DFT results

Crystal & Space group & System & Functional & Remark & net spin moment [Bohr magnetons per atom] \\
\hline
Ag1 Co2 In2 Pd3 & R3m, No. 160 & - & HSE06 & - & 0.64 \\
Mn1 Pd1 & P4/mmm, No. 123 & - & PBEsol & not the ground state & 2.16 \\
Cu1 O8 V3 & C2/m, No. 12 & biaxially strained by -0.5% in the (010) plane & r2SCAN & doubtful: the result may have an error that comes from the set-up or the analysis & 0.17 \\
F2 Mn2 O1 Se2 Sr2 & I4/mmm, No. 139 & in the ferromagnetic phase & PBEsol & - & 0.94 \\